Computed values

non-crystalline InGaZnO₄ formed by cooling at 3 kelvin per picosecond, In atom (neighbours O at 2.08, 2.22, 2.29, 2.38 and 2.39 Å; H at 1.79 Å; nearest metal Ga at 3.02 Å; 1.79 Å from the defect) at interstitial H (charge -1; as H on metal; nearest metals In at 1.8 Å, Ga at 2.1 Å, Ga at 2.6 Å, Ga at 2.8 Å and Ga at 2.8 Å) by DFT-r2SCAN (remark: not checked against measurements; a learned potential made the glass; usually not the lowest form at this charge; includes a lasting rearrangement of the glass; without the cell's charged background, about 0.2 eV higher per unit of positive charge; with the core hole its sign may differ) -> initial-state indium 1s core-electron binding energy minus its mean value in the film without defects 0.29 eV, initial-state In 1s core-level shift (CLS) from the same atom's binding energy in the pristine structure -0.27 eV